First-principles data

rev-vdW-DF2 with HSE06 band edges gives a substitutional boron impurity at the antimony site in rhombohedral antimony tritelluride (chemical potentials referenced to the elemental phases) (remark: an unsure finite-size correction; not checked against measurements) a defect formation energy at mid-gap of 1.97 eV and a most stable charge state with the Fermi level at midgap of 0.00 e.